Crystal  Symmetry  Case  Functional  Lattice constant a [Å]  Unit-cell parameter c [Å]  Average distance from the dopant site to its nearest neighbor [Å]  Atomic volume change ΔΩ/Ω$_0$ [%]
Rb$_2$PbSnF$_6$  No. 146  point defect Cl$_\text{F}$ (next to 1 Sn), substituted fraction x = 1/24  GGA-PBEsol  6.875  15.41  2.798  2.763